At the r2SCAN level, hexagonal Mn4RhSb4 (P63/mmc, hexagonal) shows a highest magnetic moment on any atom of 4.08 μB, a volume magnetization μ_0M of 1.00 T, an unsigned degree of spin polarisation at E_F of 8 % and an energy by which FM order is favored over the best competing order of 69 meV per magnetic atom.
At the r2SCAN level, hexagonal YCo2Ga3 (P6/mmm, hexagonal) (non-spin-polarized) shows a formation enthalpy of -0.39 eV/atom.